DFT results

Experiment gives the (110) surface of Ni (Fm-3m) a work function of 5.04 eV (fcc, single crystal, (110) face, photoemission).
Task: estimate the PBE result for the (110) surface of Ni in Fm-3m (3.7 Å film).
Answer: work function Φ 4.14 eV

Task: estimate the LAK result for a gold dopant on a germanium site in a sheet of GeBiSbTe4 (1 in every 4 substituted) (remark: doubtful).
Answer: work function Φ 5.14 eV

Task: estimate the LDA result for the (010) surface of HfPtSi2 in Pmc21 (20.4 Å film).
Answer: work function Φ 3.16 eV

Q: What does PBEsol give for the (11-20) surface of SrSi2 in R-3m (9.7 Å film)?
A: The work function Φ is 3.23 eV.

Q: What does r2SCAN+rVV10 give for an intermetallic Ru2PtNi2Al5(110) slab in P4/mmm (4.3-Å-thick slab)?
A: The work function Φ is 4.90 eV.

Q: What does LDA give for a sheet of NbMo2S3Se3 in Cm (1 layer) (remark: doubtful)?
A: The work function Φ is 5.71 eV.

In the lab, ZrSi2 (Cmcm) shows a work function of 3.9 eV.
Q: What does PBE give for a (001)-oriented surface of ZrSi2 (zirconium silicide) in Cmcm (3.7-Å-thick slab)?
A: The work function Φ is 3.93 eV.

As measured, Ag (Fm-3m) has a work function of 4.74 eV.
Task: estimate the PBE+D3(BJ) result for a 4H-Ag(0001) slab (16.4-Å-thick slab).
Answer: work function Φ 4.44 eV

Q: What does LDA give for an intermetallic AgCu(11-20) slab in P3m1 (5.5-Å-thick slab)?
A: The work function Φ is 4.69 eV.

Task: estimate the PBEsol result for the (100) surface of Si5C2Ge3 in I-4m2 (7.2 Å film).
Answer: work function Φ 4.75 eV

Q: What does PBEsol give for a (010)-oriented surface of CdAl2SnSb4 (cadmium aluminum tin antimonide) in Cm (6.7-Å-thick slab)?
A: The work function Φ is 4.91 eV.

Q: What does PBEsol give for the (10-10) surface of Hf2CH in R-3m (5.7 Å film)?
A: The work function Φ is 3.92 eV.

Q: What does r2SCAN give for a SnAlN2Br(100) slab in I-4m2 (7.4-Å-thick slab)?
A: The work function Φ is 5.28 eV.

Task: estimate the PBEsol+SOC result for a (001)-oriented film of intermetallic RuPt4 (slab thickness ca. 14 Å, Miller indices {110} referred to the underlying cubic lattice).
Answer: work function Φ 4.93 eV

Q: What does r2SCAN give for a (100)-oriented surface of SrPd2Ge2 (strontium palladium germanide) in I4/mmm (8.7-Å-thick slab)?
A: The work function Φ is 3.84 eV.

Task: estimate the PBEsol result for an intermetallic AuAgIn(110) slab in F-43m (6.8-Å-thick slab).
Answer: work function Φ 4.31 eV